With r2SCAN meta-GGA, we obtain for Ag2Mg5P4 (space group I-42m) an enthalpy of formation of -0.57 eV per atom.